Simulation summary

Formula	Symmetry	System	Method	Remark	Result
Ti₅NiSnGe	Amm2	-	BLYP	-	density of states within about 0.2 eV of the Fermi level 1.067 states/eV per atom
half-Heusler NiZnSb	-	-	r²SCAN	-	volume 17.0 Å³ per atom
Ta₂O₅	Cm	under +1.5% shear between [100] and [010]	LDA	doubtful: the differences between the cells may be largely numerical noise or rounding	mean electron effective mass 2.32 electron masses
Cs5Sr2Bi3	I4/mmm	-	PET-OMat-S (machine-learned potential)	-	shear modulus (Hill average) 6.87 GPa; Young's modulus (Hill average) 17.35 GPa; elastic constant C11 21.89 GPa; elastic constant C12 8.59 GPa; elastic constant C13 7.26 GPa; elastic constant C33 20.26 GPa